| crystal | symmetry | method | formation enthalpy [eV atom⁻¹] | experiment |
|---|---|---|---|---|
| cesium yttrium tantalum oxide CsYTa2O7 | Pmc2_1 | HSE06 | -3.1 | - |
| calcium erbium tantalum oxide Ca2ErTaO6 | Pc | r²SCAN | -3.5 | - |
| uranium cobalt boride UCo4B4 | P4_2/nmc | r²SCAN | -0.3 | - |
| copper indium selenide CuInSe2 | P2/m | r2SCAN+rVV10 | -0.5 | CuInSe2 (I-42d): formation enthalpy = -200 kJ/mol, or -0.52 eV/atom |
| iron aluminum germanide Fe2AlGe | Fm-3m | r²SCAN | 0.0 | - |
| thallium gallium sulfide Tl5GaS4 | Pmmn | r2SCAN+rVV10 | -0.5 | - |
| La2ZnO2 | I4/mmm | r²SCAN | -2.5 | - |
| titanium nickel silicide TiNi15Si4 | P4/mmm | r²SCAN | -0.4 | - |